DFT results

formula, space group, system, theory, calculated band-gap energy [eV]
LiCd, "Fd-3m, cubic", keeping the LiAl lattice, DFT (r2SCAN), 0.0